Calculated properties

According to optB88-vdW//rev-vdW-DF2, MoO2N* dissociation to MoO2* and N* on β-Mo2N(001) (Mo/N termination) (remark: the same calculation in rev-vdW-DF2 missed its lab check) has an activation barrier from the adsorbed reactant of 0.82 eV.

At the r2SCAN+rVV10 level, Ta(NMe2)5 adsorbed on dried amorphous SiO2, with strained, exposed Si and 1.4 free OH per nm² (adsorbed without dissociation, 0.69/nm²) (remark: one small patch, and a learned potential made the glass; the surface is metastable, as it has a lower form; at best metastable, as a reacted form is lower in r2SCAN+rVV10) shows a deformation energy of the surface of 3.14 eV, a deformation energy of the adsorbate of 2.91 eV, an interaction energy of the deformed adsorbate and surface of -7.75 eV and a nonlocal dispersion term of the adsorption energy of -0.92 eV.

At the ωB97M-V//r2SCAN+rVV10 level, the reaction Si-H* + AlCl3 → Si-AlCl2* + HCl (ligand exchange on a hydrogen-ended surface) on dimerized Si(100)-(2×1), θ(H) = 1 ML, one H on every dimer atom (1.18 nm² supercell) (remark: not checked against measurements) shows an activation barrier (from the adsorbed state) of 1.73 eV, a transition-state energy (relative to the separated reactants) of 0.96 eV, a reverse barrier (from the adsorbed products) of 0.49 eV and an overall barrier (largest rise from any state to a later one, desorption included) of 1.74 eV.

According to RPBE on rescaled rev-vdW-DF2 geometries, an interstitial N atom beneath the Ru(0001) surface (1.7 N/nm², most stable site at depth ≤ 2.15 Å) (remark: the same calculation in rev-vdW-DF2 missed its lab check on pure metals) has an absorption energy (N taken from gaseous NH3 minus 3/2 H2, negative if exothermic) of 2.32 eV and an energy relative to N on the surface of 2.31 eV.

According to rev-vdW-DF2, SiH(NMe2)3 adsorbed on bare θ-TaN(0001), ending in Ta (coverage 1.12 per nm², reacted: split into SiC6H17N3 (on Ta) and 2 × H (on Ta), 1 Si-H and 1 C-H bonds opened) (remark: the same calculation in r2SCAN+rVV10 missed its lab check; the surface is metastable, as it has a lower form; other products may be lower) has a reactive adsorption energy from the gas (negative if exothermic) of -6.11 eV.

According to r2SCAN meta-GGA, Ru at the Cu/β-Si3N4 coincidence phase boundary, (111) plane of Cu against (0001) plane of β-Si3N4 (solute on the most compressed Cu site, one per 0.50 nm², 9:1 cell match, 0° rotation, Si3N4 strain -0.3% and -0.3%) (remark: not checked against measurements; an idealized interface, with no sites tried inside the Si3N4) has a segregation energy from a substitutional site in bulk Cu (negative if bound) of -0.01 eV.

According to harmonic transition-state theory on optB88-vdW//rev-vdW-DF2, HCN* → CH* + N* on the Si-terminated NbSi2(10-12) surface (remark: the same calculation in rev-vdW-DF2 missed its lab check on barriers; the surface itself rearranges; the barrier may be far too high, as the path may not begin at the reactant's lowest pose) has a log10 of the backward rate constant in s⁻¹ (300 °C, per site at unit coverages) of -1.9.

According to HSE06 ΔSCF on r2SCAN+rVV10 geometries, a Cl atom (in CH3AlCl; bonded to Al; accepting 3 H bonds from N) of the adsorbed product of the step N-H* + AlMe2Cl → N-AlMeCl* + CH4 on β-Si3N4(0001) with 6.0 NH2 and 6.0 NH per nm² (coverage 0.67 per nm²) (remark: not checked against measurements; the product may have lower forms) has a core-level Cl 2p3/2 binding-energy shift (relative to Cl bonded to Al in gaseous AlMe2Cl) of -2.73 eV.

According to scalar-relativistic r2SCAN, a single gas-phase pair of neutral Na and La atoms (lowest unrestricted SCF solution located) has a net number of unpaired spins (1.1 Å apart) of 4, a net number of unpaired spins (1.3 Å apart) of 2, a net number of unpaired spins (1.8 Å apart) of 2, a net number of unpaired spins (2 Å apart) of 2, a net number of unpaired spins (2.2 Å apart) of 2 and a net number of unpaired spins (2.8 Å apart) of 2.

According to r2SCAN + Boltzmann transport with a constant relaxation time, Pd5GaAs [P4/mmm] (r2SCAN structure) (remark: this method missed its lab check on Hall coefficients for a constant mean free path) has an ordinary weak-field Hall coefficient at 295 K (negative if electron-like) (field along a) of 5.99 ×10⁻¹⁰ m³/C, an ordinary weak-field Hall coefficient at 295 K (negative if electron-like) (field along c) of 1.50 ×10⁻¹⁰ m³/C and an ordinary weak-field Hall coefficient at 295 K (negative if electron-like) (averaged over directions) of 4.49 ×10⁻¹⁰ m³/C.

At the ωB97M-V//ωB97X-D3(BJ) level, gaseous TiI4 (name: titanium tetraiodide) shows a vertical ionization energy of 9.32 eV.

At the HSE06 hybrid DFT level, zirconium-vacancy-assisted migration of zirconium-site silicon in m-ZrO2 (path: the lowest for long-range travel within one plane, charge -4) (remark: not checked against measurements) shows a migration barrier of 4.75 eV.